Simulation summary

formula & symmetry & system & functional & remark & result \\
\hline
WS2: monolayer WS2 with 1 O and 2 H added, and 2 W removed, structure 94adc2 & - & - & our DFT code (PBEsol) & - & energy from the start -2.01 eV \\
RhBe (B$_{2}$) phase at Be richness 0.7 & - & - & GGA-PBE & - & mean work function 4.24 eV; mean surface stress -0.647 N/m \\
delafossite CuO$_{2}$Y & R$\bar{3}$m & - & r²SCAN+rVV10 & - & energy of formation -2.6 eV/atom \\
NiTe$_{4}$Ti$_{2}$ & C2/m & (001) surface & r²SCAN+rVV10 & - & work function 4.6 eV \\
Te$_{3}$Y$_{2}$ & C2/m & - & HSE & - & volume 35 Å³/atom \\
B$_{6}$MoNbTi & P$\bar{6}$m2 & - & r²SCAN & - & density 6.32 g/cm³; energy above competing phases 54 meV/atom; cohesive energy 6.70 eV/atom; states at Fermi level 0.39 per eV per atom \\
B$_{3}$Cl$_{3}$K & R$\bar{3}$ & - & a fit to the RPA's screening (on r²SCAN's bands) & - & inverse range of the screening 1.24 Å⁻¹ \\
Be$_{4}$Zr$_{3}$ & Immm & - & r²SCAN & the magnetic order is undecided & net moment 0.2 μB/atom \\
magnesium-doped Ga$_{2}$O$_{3}$ with a dopant concentration of 10^18 cm⁻³, annealed at 950 °C after growth at 1000 °C, an anion share of 0.67 and a hydrogen partial pressure of 10^0 bar & - & - & our DFT code (r²SCAN) & hydrogen from H2 or its compound with the anion, whichever gives it the lower chemical potential & acceptor level 0.385 eV \\
Ga$_{2}$O$_{6}$U & P$\bar{3}$1m & - & HSE & - & calculated band gap 3.2 eV \\
Ti2W2C3 & C2/m & - & r²SCAN & - & volume 11 Å³/atom \\
CaCl$_{6}$Mg$_{2}$ & R$\bar{3}$ & - & a fit to the RPA's screening (on r²SCAN's bands) & - & inverse range of the screening 1.30 Å⁻¹ \\
CeGaNi & Pnma & (101) surface & RPBE & - & adsorption energy of whole N2 in RPBE -0.67 eV \\
AsNp & Fm$\bar{3}$m & - & the free ion's multiplets & - & free f ion's effective moment at 300 K 2.9 μB \\
AuHf$_{2}$Rh & P4/nmm & - & r²SCAN & - & density 14.92 g/cm³; energy above competing phases 107 meV/atom; cohesive energy 6.06 eV/atom; states at Fermi level 0.44 per eV per atom \\
GaP with 4×10¹³ cm⁻³ Mg at +0.42% strain & - & - & effective-mass theory with HSE06 parameters and dopant level & the next with an even envelope & splitting to the next level 24.2 meV \\
BiCuTe$_{2}$ & P3m1 & (10$\bar{1}$3) surface & r²SCAN+rVV10 & - & surface energy 0.4 J/m2 \\
PrFeSi3 & I4mm & - & r²SCAN & 4f moments left out & largest atomic moment 0.21 μB; magnetisation 0.02 T; size of the spin polarisation at Fermi level 8 % \\
zinc blende CuI & - & Te replacing I & r²SCAN+rVV10, against HSE06's band edges & - & dopant acceptor level above the valence-band top 0.36 eV; defect's deepest level, from the nearer band edge 0.36 eV \\
4H-SiC crystal grown in hydrogen (10^−4 bar, 1400 °C, anion share 0.9) with In incorporated at 10^16.2 cm⁻³ and then heat-treated at 1250 °C & - & - & VASP (PBEsol) & hydrogen from H2 or its compound with the anion, whichever gives it the lower chemical potential & log10 of the holes per cm³ 15.45; log10 of the compensating charge per cm³ 12.46; log10 of the solubility per cm³ 12.29; supersaturation 1.30 eV \\
Ba$_{2}$Cl$_{2}$HgO$_{2}$ & Cmce & - & the study of doping limits (r²SCAN, against HSE06's band edges) & - & n-type doping limit below the conduction-band bottom 2.14 eV \\
Gd$_{2}$O$_{2}$Se$_{3}$ & Fmm2 & - & r²SCAN & - & density 6.56 g/cm³; energy above competing phases 105 meV/atom; cohesive energy 5.33 eV/atom \\
BaBeSi & P6$_{3}$/mmc & (0001) surface & r²SCAN+rVV10 & - & surface energy 1.0 J/m2 \\
Br$_{6}$Cd$_{2}$Pb & R$\bar{3}$m & - & a fit to the RPA's screening (on r²SCAN's bands) & - & inverse range of the screening 1.19 Å⁻¹ \\
Sr3Ca3IrPt2 & P3m1 & - & r²SCAN & - & net moment 0.0 μB/atom \\
Cr$_{2}$Ge$_{2}$Mg & I4/mmm & - & GGA-PBE & - & net moment 0.0 μB/atom \\
Σ5(210) aluminum bicrystal with two cobalt atoms at the interface & - & - & our DFT code (PBE) & - & boundary energy -0.358 J/m²; work of separation 2.04 J/m²; segregation energy -0.999 eV per solute \\
InLa$_{3}$ & Fm$\bar{3}$m & (111) surface & GGA-PBE & perhaps lowered by a distortion & surface energy 0.8 J/m2 \\
NaCu2Se2 & I4/mmm & (103) surface & GGA-PBE & - & work function 4.8 eV \\
AgCu$_{2}$Pd$_{2}$Y & Imm2 & (101) surface & r²SCAN & - & surface energy 1.5 J/m2 \\
AuCu3-type Sn$_{3}$Th & - & (111) surface & GGA-PBE & - & work function 3.8 eV \\
O$_{2}$Pb & P$\bar{3}$m1 & - & HSE & - & calculated least direct gap 1.48 eV \\